Simulation summary

| Compound | Space group | Functional | Result |
|---|---|---|---|
| CrBaCsF6 | Imma | r2SCAN+U | electron density of states mass 2.4 m_e; effective density of conduction states at 300 K 9.4e+19 per cm³; distance to the next conduction band of its spin 1.22 eV; distance to the conduction bottom of the other spin 1.36 eV; hole density of states mass 23 m_e; effective density of valence states at 300 K 2.7e+21 per cm³ |
| Fe5Ti6 | Immm | r2SCAN | colour CIELAB (L*) 80; colour CIELAB (a*) 1; colour CIELAB (b*) -1; colour CIELAB (C*) 1 |
| C6H16Cl4N2O4Pd | P-1 | r2SCAN+rVV10 | nearest neighbours (H–O) 1.01 Å; nearest neighbours (N–H) 1.03 Å; nearest neighbours (H–C) 1.09 Å; nearest neighbours (C–O) 1.23 Å; nearest neighbours (H–Cl) 2.19 Å; nearest neighbours (Pd–Cl) 2.32 Å |
| FeZnGe2O6 | C2/c | r2SCAN+U | volume 11.3 Å³ per atom |
| PdZnAgF6 | C2/c | r2SCAN | volume 14.1 Å³ per atom |
| ordered Ta0.5Nb0.5Mo7 | Cmmm | r2SCAN | nearest neighbours (Mo–Mo) 2.71 Å; nearest neighbours (Nb–Mo) 2.74 Å; nearest neighbours (Ta–Mo) 2.74 Å |
| SnPd3Ca3 | Cmcm | r2SCAN | absorption of a small sphere in water (400 to 700 nm) 31 μm²/μm³; absorption of a small sphere in water (700 to 1350 nm) 6.0 μm²/μm³ |
| C12H10MnN4O10 | C2/c | HSE06 | calculated least direct gap 2.85 eV |